HSE12+SOC gives the (010) facet of CsPdBr₃ (C2/m) (21.4 Å thick layer) a calculated smallest direct gap of 3.177 eV.

vdW-DF2 gives InGaSSe₂ (R3m) an elastic constant C44 of 5.88 GPa and a Poisson's ratio (Hill average) of 0.296.

DFT-r2SCAN predicts that PbCaZnS3 (Cmcm) has a lattice constant a of 3.939 Å, a lattice constant b of 13.26 Å, a lattice constant c of 10.77 Å, a density of 4.828 g/cm³, a mean distance to the nearest neighbour of 2.529 Å and a mean distance from Pb to its 6 nearest neighbours of 3.045 Å.

PET-OMat-S (machine-learned potential) predicts that Hf₃RuPd₂ (P4/mmm) has a lowest optical phonon at the zone centre (negative if imaginary) of 51.54 cm⁻¹.

DFT-PBEsol gives Ti₄Co₃Pd (C2/m) a magnetic moment of 0.17 μB per atom.

DFT-r2SCAN gives the neutral V_Cu defect in MgScPtCu (F4̄3m) (32-atom host supercell) a mean outward shift of the defect site's first shell of neighbours of -0.032 Å and a largest shift of a host atom of 0.071 Å.

DFT-HSE06 predicts that the (101) facet of Cu₂ZnI₄ (I4̄2m) (15.9 Å thick layer) has an ionization energy of 6.22 eV.

r2SCAN+D3(BJ)-ATM predicts that BaIn₂Te₄ (P4/nbm) has a volume of 37.8 Å³ per atom.

DFT-r2SCAN predicts that a neutral Mo-on-Se antisite (site 4 of 4) in NbWMo2Se8 (Imm2) (24-atom cell) has a density of states within about 0.4 eV of the Fermi level of 0.144 states/eV per atom.

DFT-r2SCAN gives the Sb_Sn defect (site 2 of 3) in SnGe (P1̄) (1 out of 12) a density of states within about 0.4 eV of the Fermi level of 0.168 states/eV per atom.

DFT-r2SCAN gives the (010) facet of ScTi₂N₃ (Immm) (4.3 Å thick layer) a work function of 2.16 eV.

DFT-PBEsol gives a neutral Sb vacancy in Al5PSb4 (I-4) (40-atom cell, from the pure elements) a formation energy of 3.18 eV.

DFT-r2SCAN predicts that MgCd₂Se₃ (Cm) has a lattice constant a of 22.30 Å, a lattice constant b of 4.297 Å and a lattice constant c of 7.430 Å.

DFT (LDA) gives a neutral Ru vacancy in Ru2CoAl3 (P4/mmm) (24-atom cell, from the pure elements) a formation energy of 1.36 eV.

SCAN+rVV10 gives NbSn₂PtTe₄Se₄ (P2/m) a density of states within about 0.4 eV of the Fermi level of 0.461 states/eV per atom.

rMS-RPBEl gives the In_Ti defect in Ti₂GaN MAX phase (x_In = 25%) a density of states within about 0.4 eV of the Fermi level of 0.393 states/eV per atom.

rev-vdW-DF2 predicts that the (110) facet of HfZr₃CN₃ (P4mm) (11.4 Å thick layer) has a work function of 2.85 eV.

DFT-r2SCAN predicts that the (001) facet of ScInZnSe₃ (P2₁/m) (9.7 Å thick layer) has a mean distance to the nearest neighbour of 2.618 Å, a distance between the film's outermost nuclei of 7.719 Å and a shortest distance between two atoms of 2.414 Å.

PET-OMat-S (machine-learned potential) gives the (001) surface of BaMgS2 (Pmmn) (9.4 Å film) a surface energy of 0.36 J/m².

DFT-PBEsol predicts that the (110) facet of LaYRuPd (F4̄3m) (9.9 Å thick layer) has a work function of 3.28 eV.

DFT-PBEsol gives MgScZn₃ (Cmcm) a volume of 17.0 Å³ per atom.

PET-OMat-S (machine-learned potential) predicts that the Ag_Cd defect (site 2 of 3) in MgCdS₂ (P3m1) (1 out of 9) has a substitution energy of 1.60 eV.

HISS gives the neutral Snᵢ defect in SnMoTe₄ (P6̄m2) (24-atom host supercell) a density of states within about 0.4 eV of the Fermi level of 0.259 states/eV per atom.

DFT-PBEsol gives RbCdInI₅Br (P1) an electron effective mass of 0.50 electron masses.

DFT-PBEsol gives the neutral V_Rh defect in YRhPtSi₂ (I4̄m2) (25-atom host supercell) a density of states within about 0.4 eV of the Fermi level of 0.453 states/eV per atom.

PET-OMAD-S (machine-learned potential) gives Ta₃Si₅C₈ (P3m1) a shear modulus (Hill average) of 92.99 GPa, a Young's modulus (Hill average) of 242.3 GPa, an elastic constant C11 of 375.4 GPa, an elastic constant C12 of 108.5 GPa, an elastic constant C13 of 116.0 GPa and an elastic constant C33 of 411.6 GPa.

DFT (LDA) gives the (110) facet of Mo₂RhNi (Pmmm) (8.8 Å thick layer) a calculated band gap of 0.00 eV.

DFT-r2SCAN gives a slab cut parallel to the (010) plane of MgCoGa₂ (approximately 7 Å thick, indexed in the ordered unit cell, with Al on the outermost Ga sites) a work function of 4.44 eV.

DFT-PBEsol predicts that TaVPt₄Ni₂ (C222) has a magnetic moment of 0.05 μB per atom.

MS1 gives the (010) facet of Cs₂CaCd₂S₄ (C2/m) (8.4 Å thick layer) a calculated band gap of 2.05 eV.

DFT-PBEsol predicts that CrFe4Rh (F-43m) (remark: doubtful) has a lattice constant a of 6.510 Å.

r2SCAN+D3(BJ) gives Ag5Cu4 (P31m) a formation energy of 0.13 eV per atom.